Q: What does r²SCAN give for Au2Sn4P3 [R-3m]?
A: The width of the energy window containing the central 80% of the filled gold d-orbital weight is 2.13 eV.